Calculated properties

When the reaction SiH3SiH2* → SiH3* + SiH2* on Ni-terminated δ-Ni2Si(100) (axes b < a < c) precovered with 13.4 Si per nm² (slab cell with a surface area of 1.05 nm²) is calculated with rev-vdW-DF2 (remark: not checked against measurements; the surface itself rearranges), the reaction energy with each species adsorbed separately is -0.39 eV.

We ran HSE06 ΔSCF on r2SCAN+rVV10 geometries on a C atom (bonded to O and Mo, and to N of the surface; C-O 1.33 Å, C-Mo 2.22 Å, C-surface N 1.35 Å) of intact adsorbed Mo(CO)6 on clean AlN(10-10) (surface coverage 1.08 nm⁻²) (remark: not checked against measurements; a bond of the surface opens; less sure, as electrons probably drifted into a level that the hole pulls down) and found that its C 1s binding energy shift referenced to the C bonded to O and Mo in gas-phase hexacarbonylmolybdenum is -2.66 eV.

When the gas-phase oxidative addition IrH(CO)3 + CH4 → IrH2(CH3)(CO)3 is calculated with ωB97X-D3(BJ), the distance in the product between the formerly bonded C and H atoms is 2.55 Å, the Mayer's bond order for the ruptured carbon-hydrogen bond in the reaction product is 0.05, the Ir-C distance in the product (new bond) is 2.15 Å, the Mayer bond order (MBO) of the newly formed Ir–C bond in the product is 0.80, the Ir-H distance in the product (new bond) is 1.61 Å and the Mayer bond order (MBO) of the newly formed Ir–H bond in the product is 0.80.

When O-site N paired with Zn-site Na in wurtzite zinc oxide (charge +2, spin 1, about C1 symmetry, nucleus: O with 4 Zn at 1.92 to 1.98 Å, 2.96 Å from the atom with the most spin) is calculated with DFT-HSE06, the principal component of A(¹⁷O) with the smallest absolute value is -1.45 MHz, the intermediate-magnitude principal value of the ¹⁷O hyperfine tensor is -1.77 MHz, the oxygen-17 hyperfine interaction tensor eigenvalue farthest from zero is -6.18 MHz and the core spin-polarisation contribution to A<sub>iso</sub>(¹⁷O) is 1.17 MHz.

When a C atom (in C4H10AlO; bonded to 3 H and C; one of 2 alike) of the adsorbed product of the step AlMe2(OiPr) → AlMe(OiPr)* + Me* on clean W(110) surface (surface coverage 0.88 nm⁻²) is calculated with r2SCAN+rVV10 (remark: the product may have lower forms), the bond length d(C-H) is 1.09 Å, the C–C bond length is 1.51 Å and the height z (z = 0 at the top heavy atom of the adsorbate-free surface) is 3.8 Å.

We ran r2SCAN with HSE06 band edges on interstitial Fe in Pb2ZrTiO6 (space group R3m) (remark: a lower state may be missing; a further charge may be stable) and found that its most positive stable charge is 5 e and its lowest stable defect charge state is 0.00 e.

We ran r2SCAN+rVV10 on wurtzite Zn0.67Mg0.33O with Na on 8.33% of the cation sites and compensating vacancies on 4.17% of the O sites (stress-free, one quasi-random Zn28Mg16Na4O46 cell) and found that its effective coordination number of Zn is 3.9, its average bond distance of Zn to its bonded neighbors is 1.967 Å, its effective coordination number of Mg is 3.9, its average bond distance of Mg to its bonded neighbors is 1.959 Å, its effective coordination number of Na is 3.1 and its average bond distance of Na to its bonded neighbors is 2.187 Å.

When O-site F paired with an O vacancy in zircon-type hafnium silicate (charge -2, spin 1/2, about Cs symmetry, nucleus: F with 2 Hf at 2.06 to 2.23 Å, part of the defect, 4.36 Å from the atom with the most spin) is calculated with DFT-HSE06 (remark: in a test radical the isotropic part was over 25% off the all-electron value), the isotropic ¹⁹F hyperfine coupling constant is -33.7 MHz and the anisotropic ¹⁹F hyperfine constant b (A∥ = a + 2b) is -3.25 MHz.